## TlF (001) on a Ba4Ta2O9 (0001) substrate
r2SCAN+rVV10 with HSE06 band edges results
valence band offset of the film with respect to the substrate: 0.38 eV
conduction band offset of the film with respect to the substrate: -1.73 eV

## LaBi (100)/CdTe (100) interface
r2SCAN+rVV10 results
shortest film–substrate distance: 3.19 Å
dipole potential step across the interface: -0.72 eV